{"compound": "zinc-blende AlSb", "method": "r2SCAN+rVV10", "compression modulus [GPa]": 57, "measured": "bulk modulus 57.3 GPa (4-coordinated)"}
{"compound": "SrMnO2 (strontium manganese oxide)", "space_group": "#13", "method": "DFT-r2SCAN", "V/N [Å^3/atom]": 14.8}
{"compound": "orthorhombic BiCrO3", "method": "r2SCAN+U", "heat of formation [eV atom⁻¹]": -1.85}
{"compound": "CuPt-ordered GaAlAs2", "method": "DFT-HSE06", "bulk modulus calculated with the HSE06 hybrid functional [GPa]": 74.2, "shear modulus (HSE06) [GPa]": 46, "modulus of elasticity (HSE06) [GPa]": 114}
{"compound": "Fe12As5 (iron arsenide)", "space_group": "#155", "method": "the RPA on formation and cohesion (on r2SCAN's orbitals)", "remark": "from grey As", "formation energy E_f at the RPA level [eV atom⁻¹]": -0.091}
{"compound": "HfNiGa", "space_group": "P-62m", "method": "DFT-r2SCAN", "heat of formation [eV atom⁻¹]": -0.67}
{"compound": "NaCuS2 (sodium copper sulfide)", "space_group": "#58", "method": "DFT-r2SCAN", "V/N [Å^3/atom]": 19.7}
{"compound": "Hf2MoO6 (hafnium molybdenum oxide)", "space_group": "#2", "method": "DFT-HSE06", "magnetic moment per atom [Bohr magnetons per atom]": 0.00}
{"compound": "SrMg2Pd", "space_group": "Cmcm", "method": "DFT-r2SCAN", "heat of formation [eV atom⁻¹]": -0.45}
{"compound": "Ca3SbP", "space_group": "#221", "method": "DFT-r2SCAN", "magnetic moment per atom [Bohr magnetons per atom]": 0.00}
{"compound": "Ac3SnI3 (actinium tin iodide)", "space_group": "#214", "system": "compare: elements", "method": "RPBE", "RPBE equilibrium volume [Å^3/atom]": 46.25, "E_form (GGA-RPBE) [eV atom⁻¹]": -1.144}
{"compound": "Ca(OH)Cl", "space_group": "#186", "method": "r2SCAN+rVV10", "compression modulus [GPa]": 49}